[PBEsol] V3B2 (P4/mbm): electronic density of states near the Fermi level (within about 0.4 eV) = 0.396 states/eV per atom
[HSE06@PBE] GeSiO4 (P-421m), (100) surface, 6.5 Å film: ionization potential = 9.87 eV
[PBEsol] Li2CdSnGe2 (R3m), (11-20) surface, 8.9 Å film: electron work function = 4.05 eV
[RPBE] CuCoAl2 (P4/mmm), (1 1 0) face, slab thickness = 6.0 Å: electronic density of states near the Fermi level (within about 0.2 eV) = 0.570 states/eV per atom
[HSE06@PBE] GaAlAs2 (P3m1), (11-20) face, slab thickness = 12.0 Å: ionization potential = 5.57 eV
[r2SCAN] Lu4AlNbO10 (Cc): calculated max. energy gap near E_F = 3.906 eV, calculated highest occupied to lowest unoccupied eigenvalue gap = 3.906 eV
[LDA] CuCr2Se4 (I41/amd), Co replacing Cr, 1 out of 8: unit-cell parameter a = 7.106 Å, unit-cell parameter c = 10.04 Å, average bond length at the dopant site (6 nearest neighbors) = 2.365 Å, relative change in volume per atom = -1.358 %
[PBE] lithium gallium sulfide (Pmn21), neutral missing S atom (next to 1 Ga and 3 Li), 32-atom supercell, elemental reference states (remark: doubtful: it includes the strain energy of another functional's geometry): E_f = 1.47 eV